Simulation summary

When the (101) surface of RhSe2 (space group Pnma) is calculated with DFT (r2SCAN), the electron work function is 5.32 eV.
When a CaRu2B2(110) slab (space group Fddd, orthorhombic) is calculated with DFT (r2SCAN), the electron work function is 4.34 eV.
When a HfCu3(20-21) slab (space group P63/mmc, hexagonal) is calculated with DFT (r2SCAN), the electron work function is 4.11 eV.
We ran DFT (r2SCAN) on a LaAgAl3(110) slab (space group I4mm, tetragonal) and found that its electron work function is 3.86 eV.
We ran r2SCAN+rVV10 on an Os2WAl(111) slab (space group Fm-3m, cubic) and found that its electron work function is 4.95 eV.
We ran DFT-PBEsol on the (310) surface of Y4GaThS4 (space group I4/m) and found that its electron work function is 2.84 eV.
When a NbAs(001) slab (space group Pmmn, orthorhombic) is calculated with DFT (r2SCAN), the electron work function is 5.34 eV.
When a NaCu4Cd7(100) slab (space group P4/mbm, tetragonal) is calculated with DFT-PBEsol, the electron work function is 3.76 eV.
We ran DFT (r2SCAN) on the (11-24) surface of Ni3GaSb (space group P-6m2) (no spin) and found that its electron work function is 4.63 eV.
We ran DFT (r2SCAN) on the (10-11) surface of Sc2TaRe3 (space group R-3m) and found that its electron work function is 3.01 eV.
We ran r2SCAN+rVV10 on the (101) surface of D022 VAl3 (space group I4/mmm) and found that its electron work function is 4.42 eV.
When the (210) surface of PdPbSn (space group Cmce) is calculated with DFT (r2SCAN), the electron work function is 4.20 eV.